Simulation summary

r²SCAN run on cadmium bromide, sheet finished: CBM effective mass = 0.39 mₑ